Cs₄Mg₂Cd₂Sb₃As (Fmm2), 1.5 GPa; DFT-r2SCAN; calculated smallest direct gap: 0.712 eV